DFT results

[r²SCAN] KNi2Se3 (space group R-3m): average volume per atom = 22.9 A^3/atom
[r²SCAN+U] CuUF6 (space group P-1): average atomic basin volume of copper from Bader analysis = 9.3 Å3, average atomic basin volume of uranium from Bader analysis = 17.2 Å3, average atomic basin volume of fluorine from Bader analysis = 15.8 Å3
[r²SCAN] BaNbRhAs2 (space group I-4m2, tetragonal): reflectivity (450 nm) = 40 %, reflectivity (550 nm) = 47 %, reflectivity (633 nm) = 39 %, reflectivity (650 nm) = 37 %
[r²SCAN] Sr2CaMoO6 (space group C2/m, monoclinic): mh* at 12° from [10−1] = 2.1 m₀, mh* at 22° from [101] = 5.7 m₀, hole eff. mass (b direction) = 5.7 m₀
[r²SCAN+rVV10] Ca2Bi (space group P4/nmm, tetragonal): net spin moment with SOC = 0.97 μB per formula unit
[r²SCAN] NaTlSnF6 (space group P312, trigonal): Tl 6s PDOS per atom integrated over occupied states = 1.9, Tl 6s-band center vs. VBM (occupied states) = -1.25 eV, Tl 6p PDOS per atom integrated over occupied states = 0.3, Tl 6p-band center vs. VBM (occupied states) = -2.92 eV, Sn 5s PDOS per atom integrated over occupied states = 0.5, Sn 5s-band center vs. VBM (occupied states) = -6.49 eV
[HSE06] metastrengite (FePO4·2H2O): calculated direct gap Eg^dir = 4.07 eV
[r²SCAN] ScMnCo2C (space group P4/mmm, tetragonal): average volume per atom = 11.7 A^3/atom